Computed values

In experiments on ZnS (cubic, F-43m), the thermal conductivity is 27 W/(m K) (single crystal, undoped). According to Boltzmann equation in the hybrid HSE06, 4H-ZnS has a HSE06 BTE fraction of phonon thermal conductivity arising from intermode tunneling at room temperature of 0.56 %, a κ_lat anisotropy (most conductive over least conductive direction) at room temperature in HSE06 of 1.05, a κ_L along the lowest-κ_L direction (HSE06, 300 K) of 29.71 W/(m·K), a HSE06 average phonon linewidth-to-frequency ratio at room temperature of 1.9 % and an average lattice thermal conductivity at room temperature from the Boltzmann transport equation (HSE06) of 30.69 W/(m·K).